Computed values

## V_O complex with 2 N replacing 2 neighboring O, near the a-HfO2/a-SiO2 interface, 0.3 Å deep in a-HfO2, measured from interface 1
r²SCAN results
remark: one site in one model; a lower structure may be missing; includes a wider rearrangement of the stack; not checked against measurements
ΔE_pass vs. gas-phase N2 and O2 molecules, negative if exothermic, E_F at the mid-gap of a-HfO2: 5.80 eV